Simulation summary

PBEsol run on H diffusion along the coincidence interface of Mo(110) with bcc Ta(110), 9:8 surface cells in registry, relative rotation 19.5°, tantalum strained by 1.1% and 1.1% (remark: the same calculation in r2SCAN missed its lab check; an idealized interface; the defect probably lies lower away from the interface; an atom of the conductor has entered the other material) finished: relative stability of the H interstitial (energy above the lowest-energy H state there) = 0.00 eV
r²SCAN run on H diffusion along the coincidence interface of Rh(111) with bcc Ta(110), 6:5 surface cells in registry, relative rotation 19.5°, tantalum strained by -0.4% and -2.4% (remark: this method missed its lab check; an idealized interface; the defect probably lies lower away from the interface) finished: relative stability of the H interstitial (energy above the lowest-energy H state there) = 0.00 eV